First-principles data

crystal & system & functional & remark & A$_{iso}$(¹³C) [MHz] & anisotropic ¹³C HFC A$_{aniso}$ (A∥ = A$_{iso}$ + 2A_aniso) [MHz] \\
\hline
4H-SiC & P$_\text{Si}$–O$_\text{i}$ pair, 4H polytype, charge 0, spin 1/2, on the hexagonal site of Si, about Cs symmetry, nucleus: C with 4 Si at 1.88 to 1.89 Å, 4.43 Å from the atom with the most spin, mean of 2 alike & r²SCAN on HSE06 geometries & this charge is never the stable one; in a test radical the isotropic part was over 25% off the all-electron value & 18.9 & 0.92 \\